formula; space group; method; remark; enthalpy of mixing ΔH_mix with respect to pure Cmce phosphorus and Cmce arsenic [meV per atom]
As₃P; #8; DFT (LDA); doubtful: it includes the strain energy of another functional's geometry; 27.24